Calculations on ordered In₀.₇₅Al₀.₂₅As [P3m1] with HSE06 hybrid DFT yield a mean atomic volume of 27.0 Å3/atom. With r2SCAN meta-GGA, we obtain for intermetallic HfNi₆Zn [P6̄m2] a mean atomic volume of 11.9 Å3/atom. With PET-OMat-S (machine-learned potential), we obtain for the tin bismuth selenide Sn₅BiSe₆ [C2/m] a mean atomic volume of 28.1 Å3/atom. Calculations on GaLuZnSeTe₃ [P1] with SevenNet-l3i5 (machine-learned potential) yield a mean atomic volume of 33.1 Å3/atom. Calculations on Zr6MnSnPb [P-6] with r2SCAN meta-GGA yield a mean atomic volume of 21.8 Å3/atom. With r²SCAN-L, we obtain for ordered In₀.₅Ga₀.₅Al₂NP₂ [Cm] a mean atomic volume of 17.4 Å3/atom. With PET-OMat-S (machine-learned potential), we obtain for intermetallic MnPt₂Sn₄ [R3̄m] a mean atomic volume of 22.0 Å3/atom. Calculations on intermetallic Li₃MnPt₄Sn₄ [P4̄3m] with HSE12s (remark: not the ground state) yield a mean atomic volume of 19.8 Å3/atom.